DFT results

With r²SCAN+rVV10, we obtain for Zr2HfS2Se4 in P3m1 a lattice constant a of 3.736 Å, a lattice constant c of 18.27 Å, a density of 5.570 g/cm³, a mean distance to the nearest neighbour of 2.628 Å, a shortest distance from Hf to its first shell of neighbours of 2.550 Å and a longest distance from Hf to its first shell of neighbours of 2.676 Å.
With DFT-r2SCAN, we obtain for LiMgPdSn in P4₂22 a density of states within about 0.4 eV of the Fermi level of 0.272 states/eV per atom and an energy relative to the F-43m order of 76.93 meV/atom.